Simulation summary

DFT-r2SCAN predicts that Hf<sub>2</sub>Pd<sub>5</sub>Pt [Pbam] has a DOS at the Fermi level of 0.11 per eV per atom.